DFT results

Q: What does r2SCAN ΔSCF on r2SCAN+rVV10 geometries give for a surface Pd atom (bonded to 12 Pd; 2.2 Å below the surface's top heavy atom; one of 16 alike) of pristine Pd(111)?
A: The Pd 3d5/2 binding energy (referenced to the Fermi level, calibrated to one measured line) is 335.02 eV, the binding energy offset of the palladium 3d5/2 photoemission peak from the substrate's own peak is -0.06 eV, the initial-state contribution to the substrate-referenced palladium 3d5/2 binding-energy shift is 0.00 eV and the relaxation contribution to the Pd 3d5/2 chemical shift with respect to the substrate peak is -0.06 eV.

Q: What does PBEsol ΔSCF on r2SCAN+rVV10 geometries give for a Pd atom (bonded to 4 O) of gaseous bis(hexafluoroacetylacetonato)palladium (Pd(hfac)2) (in the isolated-molecule limit) (remark: its lab check passed, but lacked some of these elements; its calibration, in a metal, may not carry over; functionals disagree widely; less sure for a transition metal in a compound)?
A: The Pd 3d5/2 XPS binding energy on the vacuum scale with single-line experimental calibration is 344.57 eV.

Task: estimate the PBEsol ΔSCF on r2SCAN+rVV10 geometries result for a Pd atom (bonded to 8 C) of gaseous (allyl)(cyclopentadienyl)palladium (PdCp(allyl)) (in the isolated-molecule limit) (remark: its lab check passed, but lacked some of these elements; its calibration, in a metal, may not carry over; less sure for a transition metal in a compound).
Answer: Pd 3d5/2 XPS binding energy on the vacuum scale with single-line experimental calibration 343.03 eV